| formula | space group | case | theory | remark | result |
|---|---|---|---|---|---|
| electron-induced heterolysis SiH3SiH → SiH⁺ + SiH3⁻ in the gas phase | - | - | B2GP-PLYP-D3(BJ)//ωB97X-D3(BJ) | not checked against measurements | 0 K thermochemical threshold energy 9.19 eV |
| ZnInGaO4 | R3m | B on O's site, on the 3a site with 3 Ga neighbours at a mean 1.91 Å | r2SCAN with HSE06 band edges | an unsure finite-size correction; such peaks were too low in GaN | PL peak position for radiative electron capture by the +5 charge state 0.83 eV |
| an isolated pair of neutral Ne atoms | - | lowest electronic state found, relative to the separate atoms | scalar-relativistic LDA | the same calculation in r2SCAN missed its lab check on noble gases' repulsion below 80 eV | interatomic potential energy U(r) at r = 0.35 Å 728.0 eV; interatomic potential energy U(r) at r = 0.4 Å 510.4 eV; interatomic potential energy U(r) at r = 0.45 Å 365.0 eV; interatomic potential energy U(r) at r = 0.5 Å 266.3 eV; interatomic potential energy U(r) at r = 0.6 Å 150.7 eV; interatomic potential energy U(r) at r = 0.7 Å 93.53 eV |
| wurtzite ZnO with Be on 8.33% of the cation sites | - | (0001) film at +1% biaxial strain, one quasi-random Zn44Be4O48 cell, single domain | r²SCAN | the same calculation in r2SCAN+rVV10 missed its lab check | effective d33 of a film clamped by its substrate, along the film normal 6.40 pm/V |
| hydroxylated monoclinic HfO2(-111), with 2.3 terminal OH and 2.3 bridging OH per nm² | - | F atom (bonded to C, and to Hf of the surface; one of 2 alike) of intact adsorbed octafluorocyclobutane, coverage 0.76 per nm² | r2SCAN on r2SCAN+rVV10 geometries | - | Bader atomic charge q(F) in the electronic ground state -0.67 e; net Bader charge of the core-ionized fluorine atom, core-hole charge included 0.04 e; change in adsorbate Bader electron population from the ground state to the core-hole state (overestimates electron transfer) 0.08; difference between the highest and lowest initial-state F 1s shifts of like atoms 0.15 eV |
| Ir (iridium) | Fm-3m | isolated 0.68 nm thick (110) slab, 5 atomic planes, ordered array of 9.5 F adatoms per nm² on the upper surface | r²SCAN | magnetic here, unlike the bulk, perhaps spuriously; functionals differ widely on its moments | maximum magnetic moment per atomic site 0.58 Bohr magnetons; lowest site magnetic moment (largest moment taken as positive) 0.01 Bohr magnetons; sum of local magnetic moments per 6-atom cell 1.05 Bohr magnetons |
| neutral Ne atom interacting with a neutral Cl atom in vacuum | - | lowest state identified, spin-unrestricted SCF | scalar-relativistic r2SCAN | - | mean-square total spin ⟨S²⟩ at a distance of 0.125 Å 3.75; mean-square total spin ⟨S²⟩ at a distance of 0.15 Å 3.75; mean-square total spin ⟨S²⟩ at a distance of 0.2 Å 3.75; mean-square total spin ⟨S²⟩ at a distance of 0.25 Å 3.76; mean-square total spin ⟨S²⟩ at a distance of 0.3 Å 3.76; mean-square total spin ⟨S²⟩ at a distance of 0.35 Å 1.27 |
| Bi_5 on Si(100)-(2×1) fully terminated by H at one H per dimer atom | - | best structure from the search, no reaction with the substrate | rev-vdW-DF2 | the same calculation in r2SCAN+rVV10 missed its lab check | energy released per atom on forming the adsorbed cluster from free gas-phase atoms (positive if exothermic) 2.24 eV |
| CoAl | Pm-3m | free-standing 1.4 nm thick (110) film, 7 atomic layers, 300 K, current along [001] | r2SCAN on rescaled PBEsol geometries | not checked against measurements | ballistic conductance per unit width at E − EF = -0.2 eV 11.8 G₀/nm; ballistic conductance per unit width at E − EF = -0.1 eV 11.8 G₀/nm; ballistic conductance per unit width at E − EF = +0.1 eV 10.1 G₀/nm; ballistic conductance per unit width at E − EF = +0.2 eV 10.5 G₀/nm |
| cyclo[CCCHCHCH]* to CHCHCHCC* over Si-terminated CoSi2(111) | - | - | RPBE//rev-vdW-DF2 | not checked against measurements | surface reaction energy ΔE, each adsorbate in its own cell 0.66 eV |
| single Cl adatom on a freestanding 1T-ZrSe2 monolayer | - | - | dielectric-dependent range-separated hybrid r2SCAN | depends on the cell's size; one charge is never the lowest in HSE06 (negative U); such values missed their lab check | (+/0) donor level above the valence band 0.65 eV; (+/0) donor level below the conduction band 1.18 eV; (+1/0) charge transition level relative to the vacuum level -5.85 eV |
| 2H-molybdenum disulphide | - | (O_{S} + O_{S}) complex, 2H polytype, at the measured lattice, charge 0, atom: S with 3 Mo at 2.39 to 2.41 Å, 5.5 Å from the defect | PBEsol ΔSCF on r2SCAN geometries | such values missed their lab check, which had only other elements | S 2p core-level binding energy shift from the defect-free crystal 0.05 eV |
| Y-substituted, oxygen-deficient TiO2 (α-PbO2 type, 2 Ti replaced and 1 O removed per 16 f.u.) | - | lowest-energy configuration found, zero stress, space group P1 | HSE06 on r2SCAN+rVV10 geometries | not checked against measurements; the α-PbO2-type cell is partly reconstructed; the α-PbO2-type cell's phonons weren't tested | theoretical bandgap 4.21 eV |
| Ti (titanium) | P63/mmc | H interstitial migration, without tunneling correction, fastest direction, weak anisotropy | RPBE + harmonic transition-state theory on rescaled r2SCAN geometries and vibrations | the same calculation in r2SCAN missed its lab check on activation energies | log₁₀[D(100 °C)/(m² s⁻¹)] -12.9; log₁₀[D(400 °C)/(m² s⁻¹)] -9.8; log₁₀[D(800 °C)/(m² s⁻¹)] -8.5; Arrhenius activation energy Ea of diffusion at 400 °C 0.49 eV; common logarithm of the diffusion frequency factor D₀ in m²/s at 400 °C -6.1 |
| Mg/Ta co-substituted wurtzite AlN with cation-site fractions of 25% Mg and 12.5% Ta | - | (0001) film, εxx = εyy = -2%, single SQS cell (Al30Mg12Ta6N48), single ferroelectric domain | r2SCAN+rVV10 | this method missed its lab check | effective d33 of a film clamped by its substrate, along the film normal 5.21 pm/V |
| ZrO2 (polar orthorhombic Pca2₁) doped with Sc on 12.5% of the cation sublattice and charge-balanced by vacancies on 3.12% of O sites | - | cell and ions relaxed to zero stress, single Zr28Sc4O62 SQS cell | PBEsol | not checked against measurements; the polar phase is strongly distorted | a 5.218 Å; lattice parameter b 5.053 Å; c-axis lattice parameter 5.090 Å |
| bare Ru(0001) | - | (cyclopentadienyl)tris(dimethylamido)hafnium adsorbed on a full inhibitor layer of trimethoxy(propyl)silane (bound by Si(nPr)(OMe)3 → SiC6H15O3* + ½ H2; 1.9 per nm²), less one molecule per cell,, 1.57 nm² cell | rev-vdW-DF2//r2SCAN+rVV10 | not checked against measurements | ΔE_ads for the molecularly adsorbed state (negative = stable) -1.70 eV |
| rutile GeO2 | P42/mnm | F on O's site next to a vacancy of O, in its lowest form at each charge | HSE06 | the supercell may bias an open shell's anisotropy; not checked against measurements | P_min (q = 0), lowest principal value of the elastic dipole tensor Pij (P > 0 for expansion) 7.3 eV; intermediate principal elastic dipole component, charge 0 (sign convention: positive = expansive) 15.4 eV; largest principal value of the elastic dipole tensor in charge state 0 (positive for lattice expansion) 17.2 eV |
| a single Ru adatom on two layers of pseudomorphic Co on Cu(111) | - | - | r2SCAN+rVV10 | this method missed its lab check on metal adatoms; the added element's arrangement is assumed | energy change on adsorbing an isolated atom on the surface (negative if bound) -5.029 eV |
| gaseous InF2I | - | name: difluoroiodoindium | r2SCAN-D4//ωB97X-D3(BJ) | not checked against measurements; probably a little low, as the bonds to iodine come out too short | EA (vertical) 1.32 eV; E(neutral) − E(anion) at the anion's equilibrium geometry 3.32 eV |
| solid phase of W(C6H6)2 | - | molecular crystal, space group Pa-3, 4 formula units per primitive cell, hypothetical packing copied from the Cr analogue | rev-vdW-DF2 | this method missed its lab check on differences between like compounds; the crystal wasn't fully relaxed | ΔZPE of sublimation -2.0 kJ mol⁻¹ |
| octafluorocyclobutane adsorbed on β-Si3N4(0001) with 6.0 OH and 6.0 NH per nm² | - | undissociated, 0.67 molecules/nm² | rev-vdW-DF2//r2SCAN+rVV10 | not checked against measurements; the surface is metastable, as it has a lower form | ΔE_ads (negative means binding) -0.35 eV |
| MgO | Fm-3m | F on O's site next to a vacancy of Mg, charge -1 | r²SCAN | - | average Bader charge of 2 Mg atoms 4.4 Å from the defect center 1.66 e; Mg Bader charge (one atom, 5.3 Å from the defect center) 1.66 e |
| CH4 on unpassivated NiAl(110) | - | undissociated, 1.08 molecules/nm² | r2SCAN+rVV10 | - | adsorption-induced deformation energy of the surface 0.00 eV; adsorbate distortion energy 0.00 eV; interaction energy of the deformed adsorbate and surface -0.12 eV; dispersion component of the adsorption energy from the nonlocal correlation functional -0.09 eV; ΔZPVE upon adsorption 0.01 eV; top harmonic vibrational wavenumber of the adsorbate 3141 cm⁻¹ |
| 3C-SiC | F-43m | Er on Si's site, charge -1, no free-carrier scattering, 1e20 defects/cm³ | PBEsol (partly with r2SCAN force constants) + T-matrix and Boltzmann transport | the same calculation in r2SCAN missed its lab check on dopants that give free carriers; the defect's scattering is probably a little low; from a small supercell, whose images affect the defect strongly | κL (300 K, defect IFC perturbation only) 235 W m⁻¹ K⁻¹ |
| phosphosilicate glass (PSG) with P:Si = 1:8 (Si32P4O74 model) | - | reaction Si-O + H2 → Si-H + H-O of one molecule with one Si-O bond, in the activated complex for reaction at Si in 4-fold O coordination, cleaving a typical 1.62 Å bond to O that links 2 Si at an angle of 137° | r2SCAN+rVV10 | the glass is a bond-switching model | Bader charge on the attacked Si atom 3.20 e; partial charge (Bader) on the leaving O -1.53 e; Bader charge q of the attacking H from the incoming molecule -0.54 e; transferred-H Bader charge 0.50 e |
| O_i defect in amorphous In-Ga oxide, cation ratio In:Ga = 1:1 | - | at a site where it rests at charge 0 as a peroxide ion, with O bonded to Ga at 1.96 Å, Ga at 2.01 Å, and O bonded to Ga at 1.89 Å | DD-PBE0 | a learned potential made the glass; not checked against measurements, and a related check on crystals missed; a single hole may be bound too weakly; one site in one model | (0/-) acceptor level below the conduction band 1.04 eV; (-/2-) double acceptor level below the conduction band 1.60 eV; (0/-) acceptor level above the valence band 2.49 eV; (-/2-) double acceptor level above the valence band 1.92 eV |
| bare RuAl(110) | - | surface Ru atom (bonded to H, 6 Al and 4 Ru, and to C and B of the adsorbate; 0.1 Å above the adsorbate-free surface's top heavy atom; one of 2 alike) beside intact adsorbed BMe3, coverage 1.00 per nm² | RPBE ΔSCF on r2SCAN+rVV10 geometries | its lab check passed, but had no case like this | XPS chemical shift of Ru 3d5/2 from the substrate component 0.18 eV |
| the reaction SiCl4* → SiCl3* + Cl* on W(110) | - | - | harmonic transition-state theory on RPBE//rev-vdW-DF2 | the saddle is mainly another motion than the bond's breaking; the reactant is unbound in this method, so this means little | base-10 logarithm of the forward reaction rate constant in s⁻¹ at 200 °C 10.9; base-10 logarithm of the forward reaction rate constant in s⁻¹ at 300 °C 11.2; base-10 logarithm of the forward reaction rate constant in s⁻¹ at 400 °C 11.4 |
| one Mo adatom on Mo(110) with substitutional Co at x = 0.25 in the first atomic layer | - | - | transition-state theory on RPBE with PBEsol's prefactor | not checked against measurements; the added element's arrangement is assumed | surface-diffusion hop rate per path, lowest-barrier direction, 25 °C 0.0023 s⁻¹; surface-diffusion hop rate per path, lowest-barrier direction, 100 °C 2.5 s⁻¹; surface-diffusion hop rate per path, lowest-barrier direction, 250 °C 7300 s⁻¹; surface-diffusion hop rate per path, lowest-barrier direction, 400 °C 600000 s⁻¹ |
| O absorbed interstitially just under the Al-terminated (001) surface of CuAl2 (θ phase) | - | 1.4 O atoms/nm², lowest-energy site within 2.15 Å below the surface | r2SCAN+rVV10 on rescaled rev-vdW-DF2 geometries | the same calculation in rev-vdW-DF2 missed its lab check on pure metals | E_abs(O) relative to gas-phase H2O minus H2 (negative = energetically favorable) -1.35 eV; energy difference ΔE with respect to O at the surface adsorption site 0.91 eV |
| gaseous Ir(Me-amd)(cod) | - | name: (1,5-cyclooctadiene)(N,N'-dimethylacetamidinato)iridium | B2GP-PLYP-D3(BJ)//ωB97X-D3(BJ) | not checked against measurements; more diffuse functions might bind the anion more; the ion is at best metastable; a dipole-bound anion wouldn't show in this basis | EA_ad -0.29 eV |